Simulation summary

compound & space group & method & remark & result \\
\hline
SnInCu6 & Pmm2 & r2SCAN & - & elastic constant (C44) 33.2 GPa; elastic constant (C55) 52.9 GPa; elastic constant (C66) 54.2 GPa \\
C12H26N2O10 & P-1 & r2SCAN+rVV10 & - & elastic constant (C45) -6.6 GPa; elastic constant (C46) -2.2 GPa; elastic constant (C56) 2.3 GPa \\
Ni2TaTe2 & Pnma & r2SCAN+rVV10 & - & elastic constant (C11) 173 GPa; elastic constant (C12) 73.6 GPa; elastic constant (C13) 19.9 GPa; elastic constant (C22) 161 GPa; elastic constant (C23) 23.5 GPa; elastic constant (C33) 44.2 GPa \\
ZnMnFe4O8 & F-43m & r2SCAN+U & - & elastic constant (C11) 242 GPa; elastic constant (C12) 146 GPa; elastic constant (C44) 88.8 GPa \\
ScTe5 & Cmcm & r2SCAN+rVV10 & - & elastic constant (C44) 3.5 GPa; elastic constant (C55) 21.1 GPa; elastic constant (C66) 6.0 GPa \\
VTaSi & P4/nmm & r2SCAN & elastically unstable & elastic constant (C11) 255 GPa; elastic constant (C12) 260 GPa; elastic constant (C13) 122 GPa; elastic constant (C33) 438 GPa; elastic constant (C44) 128 GPa; elastic constant (C66) 209 GPa \\
Y3Te4 & C2/m & r2SCAN+rVV10 & - & elastic constant (C11) 68.2 GPa; elastic constant (C12) 31.6 GPa; elastic constant (C13) 23.6 GPa; elastic constant (C22) 83.2 GPa; elastic constant (C23) 14.7 GPa; elastic constant (C33) 87.2 GPa \\
Sb & Imm2 & r2SCAN+rVV10 & - & elastic constant (C44) 7.9 GPa; elastic constant (C55) 7.8 GPa; elastic constant (C66) 11.8 GPa \\
C12H8Ag3N3O7 & P-1 & r2SCAN+rVV10 & - & elastic constant (C45) -0.9 GPa; elastic constant (C46) -0.4 GPa; elastic constant (C56) 0.1 GPa \\
Sc3SiSe2 & Immm & r2SCAN & - & elastic constant (C11) 150 GPa; elastic constant (C12) 29.9 GPa; elastic constant (C13) 63.2 GPa; elastic constant (C22) 208 GPa; elastic constant (C23) 31.8 GPa; elastic constant (C33) 147 GPa \\
La3Ag4Au2 & C2/m & r2SCAN & - & elastic constant (C44) 16.7 GPa; elastic constant (C55) 18.7 GPa; elastic constant (C66) 15.9 GPa; elastic constant (C15) -13.4 GPa; elastic constant (C25) -22.2 GPa; elastic constant (C35) -14.0 GPa \\
C14H22Cd2N6O12 & P-1 & r2SCAN+rVV10 & - & elastic constant (C45) -1.2 GPa; elastic constant (C46) 0.1 GPa; elastic constant (C56) 0.6 GPa \\